According to LDA, VGeSb(100) surface (P4/nmm) (slab thickness = 9.0 Å) has a calculated band gap of 0.0 eV.
According to HSE06, Ca4Zn4As3PH4 (Cm) (remark: doubtful: it includes the strain energy of another functional's geometry) has an energy of mixing from CaZnPH and CaZnAsH in the P63mc structure of 1.809 meV/atom.
According to EAM (force field), the (100) surface of Fe-Cu compound FeCu8 (I4/mmm) (slab thickness = 7.6 Å) (remark: not the ground state) has a surface energy of 1.7 J/m².
According to mBEEF, scandium copper sulfide (Sc5CuS8) (F-43m) (remark: doubtful: it includes the strain energy of another functional's geometry) has an energy of formation of -1.9 eV per atom.
According to r2SCAN+SOC, a neutral Ag vacancy (next to 6 Ag and 8 Ca) in Ca4Ag3Ge (R-3m) (32-atom cell, from the pure elements) has a defect formation energy of 0.7 eV.
Measurements on undoped InSe (γ, R3m) find a band gap of 1.25 eV (single crystal, 298 K, PL peak energy, exfoliated multilayer flake about 20 nm thick, photoluminescence). At the TASK level, a rhenium-on-indium substitution (site 2 of 2) in γ-indium monoselenide (R3m) (sublattice concentration 1/14) shows a calculated widest gap near the Fermi level of 1.101 eV and a calculated gap between filled and empty levels of 1.101 eV.
According to PBEsol, the (110) surface of Ta-Nb-Mo-Mn compound TaNbMoMn (F-43m) (slab thickness = 4.4 Å) has a work function of 4.5 eV.
At the r2SCAN+rVV10 level, the (10-11) surface of Ir-Ni compound Ir4Ni (R-3m) (slab thickness = 4.6 Å) shows a work function of 5.4 eV.
At the r²SCAN level, LaTaN2O(010) surface (Pbcm) (slab thickness = 11.2 Å) shows an ionization potential of 5.3 eV.
At the HSE06+D3(BJ) level, a sheet of Mo5S7SeTe2 (Cm) (1 layer) (remark: doubtful) shows an ionization potential of 5.9 eV.
According to PBEsol, tetragonal scheelite bismuth vanadate(101) surface (I41/a) (slab thickness = 14.0 Å) has a surface energy of 0.5 J/m².
According to r²SCAN, the (101) surface of niobium nickel phosphide (Nb4NiP) (P4/mcc) (slab thickness = 7.7 Å) has a density of states within about 0.2 eV of the Fermi level of 0.940 states/eV per atom.
According to WC, hafnium zirconium vanadium antimonide (HfZr5VSb2) (Amm2) has a density of states within about 0.4 eV of the Fermi level of 0.846 states/eV per atom.
According to HSE06, P substituting for O (next to 2 Ru and 1 W) in RuWO5 (Amm2) (1 in 20) has a density of states within about 0.4 eV of the Fermi level of 0.142 states/eV per atom.
At the r²SCAN level, a neutral iridium-on-tantalum antisite defect in Zr-Ta-Ir-Ga compound ZrTa2Ir2Ga2 (R-3m) (supercell size: 28 atoms) shows a density of states within about 0.4 eV of the Fermi level of 0.412 states/eV per atom.
At the WC level, barium chromium niobium oxide (Ba2CrNbO6) (Fm-3m) (remark: not the ground state) shows a net moment of 0.3 μB per atom.
At the MACE-MPA-0 (machine-learned potential) level, a titanium-on-lanthanum substitution in lanthanum zirconate pyrochlore (sublattice concentration 1/8) shows a substitution energy of 2.3 eV.
According to HSE06, a neutral W-on-Mn antisite in Ca2MnWO6 (P21/c) (40-atom cell, from the pure elements) (remark: not the ground state; doubtful: it includes the strain energy of another functional's geometry) has a defect formation energy of 3.3 eV.
At the r²SCAN level, Ni substituting for Co in CoPt9Pd2 (P4/mmm) (1 in 4) (remark: not the ground state) shows a lattice constant a of 3.903 Å, a lattice constant c of 11.76 Å, a mean distance from the doped site to its 12 nearest neighbours of 2.729 Å and a change in volume per atom of -0.105 %.
According to HSE06, potassium permanganate(001) surface (Pnma) (slab thickness = 11.1 Å) has an ionization potential of 8.6 eV.
According to SevenNet-l3i5 (machine-learned potential), the Fe-Co-Pt compound Fe5Co3Pt2 (P4/mmm) has a shear modulus (Hill average) of 40.14 GPa, a Young's modulus (Hill average) of 107.3 GPa, an elastic constant C11 of 151.3 GPa, an elastic constant C12 of 62.14 GPa, an elastic constant C13 of 116.4 GPa and an elastic constant C33 of 148.6 GPa.
According to PBEsol, lithium cyanide(110) surface (Pnma) (slab thickness = 10.1 Å) has a calculated smallest direct gap of 5.196 eV.
At the PBEsol level, a chromium-on-copper substitution in stannite-type copper zinc germanium sulfide (sublattice concentration 1/10) shows a net spin moment of the cell of 4.926 μB and a largest spin moment on one atom of 3.457 μB.
According to WC, BaRhPdBi2 (P-1) has a density of states within about 0.4 eV of the Fermi level of 0.607 states/eV per atom.